crystal	space group	system	theory	result
Cd₅HgO₆	C2/m, monoclinic	+1.6% biaxial (001) strain at constant perpendicular cell length	GGA-PBEsol	near-Fermi-level density of states (DOS, window half-width ≈ 0.4 eV) 0.309 states/eV per atom; E(ε) − E(0) 6.038 meV atom⁻¹; mean in-plane stress σ_∥ (positive = tensile) 4.655 GPa
ordered SnTiS₁.₅Te₂.₅	P3m1, trigonal	-	optB88-vdW	near-Fermi-level density of states (DOS, window half-width ≈ 0.4 eV) 0.658 states/eV per atom
MgSc5Ni3Ag3	Imm2	-	HSE12s	near-Fermi-level density of states (DOS, window half-width ≈ 0.4 eV) 0.537 states/eV per atom
Mo₃RuIrPt	Amm2, orthorhombic	at 12 gigapascals	r²SCAN	near-Fermi-level density of states (DOS, window half-width ≈ 0.4 eV) 0.723 states/eV per atom
NbSe₂	Pa3̄, cubic	-	r2SCAN+rVV10	near-Fermi-level density of states (DOS, window half-width ≈ 0.4 eV) 1.067 states/eV per atom; total energy relative to the octahedrally coordinated 1T polytype 403.6 meV atom⁻¹
Ti7Ni6	R-3m	-	r²SCAN	near-Fermi-level density of states (DOS, window half-width ≈ 0.4 eV) 1.156 states/eV per atom
Mn₃NbZn₈	P3m1, trigonal	cell parameters taken from Ti₃NbZn₈	GGA-PBEsol	near-Fermi-level density of states (DOS, window half-width ≈ 0.4 eV) 0.557 states/eV per atom; spin polarisation in the vicinity of the Fermi level -42.20 %; maximum atom-resolved spin moment 3.608 μ_B
MgCdCu₃Sn	P6₃mc, hexagonal	-	WC	near-Fermi-level density of states (DOS, window half-width ≈ 0.4 eV) 0.222 states/eV per atom
TaSi₇C₈	P3m1, trigonal	-	r²SCAN	near-Fermi-level density of states (DOS, window half-width ≈ 0.4 eV) 0.105 states/eV per atom
CmPd3	Pm-3m	+1.5% uniaxial strain along [110]	HSE	near-Fermi-level density of states (DOS, window half-width ≈ 0.4 eV) 0.230 states/eV per atom; maximum atom-resolved spin moment 6.801 μ_B
Ti3NbC3	Cmcm	-	GGA-PBEsol	near-Fermi-level density of states (DOS, window half-width ≈ 0.4 eV) 0.380 states/eV per atom; shear modulus (VRH average) 141.9 GPa; isotropic Young's modulus in the Voigt–Reuss–Hill (VRH) scheme 353.7 GPa; Poisson's ratio (Voigt–Reuss–Hill average) 0.246; polycrystalline P-wave velocity 8.622 km s⁻¹; v_t (polycrystal) 5.003 km s⁻¹
TaSn₃S₈	P3̄m1, trigonal	-1.5% equibiaxial strain in (0001)	DFT-LDA	near-Fermi-level density of states (DOS, window half-width ≈ 0.4 eV) 0.173 states/eV per atom
In₉SnBi₂	P4/mmm, tetragonal	+0.5% equibiaxial strain in (001)	GGA-PBEsol	near-Fermi-level density of states (DOS, window half-width ≈ 0.4 eV) 0.511 states/eV per atom
ordered Mg₀.₅Zn₀.₅LaIn	Cmcm, orthorhombic	-	r2SCAN+SOC	near-Fermi-level density of states (DOS, window half-width ≈ 0.4 eV) 0.852 states/eV per atom; ΔE vs. Immm order 12.02 meV atom⁻¹
Pt₅Si₂	C2/c, monoclinic	-	GGA-PBEsol	near-Fermi-level density of states (DOS, window half-width ≈ 0.4 eV) 0.386 states/eV per atom
Co₆NiTa₂Si₂	P3m1, trigonal	-	HSE	near-Fermi-level density of states (DOS, window half-width ≈ 0.4 eV) 0.415 states/eV per atom